DFT results

## a-InGaZnO4 cooled at a rate of 3 × 10¹² K/s, In atom (bonded to 5 O at 2.09 to 2.23 Å), defect-free, quenched sample 1
r2SCAN with semicore states results
remark: such values missed their lab check, which had only other elements; a learned potential made the glass
¹¹⁵In quadrupolar coupling constant C_Q: 409 MHz

## alpha-quartz SiO2 (P3_221), pair made of Ge substituting for Si and Al substituting for Si (Ge_Si–Al_Si), charge -1, C1 symmetry, local vibrational mode: the only one, mostly of atoms other than the defect's Al, in a phonon gap
PBEsol at r2SCAN's lattice results
remark: its lab check passed, but had no case like this
harm. freq.: 929 cm⁻¹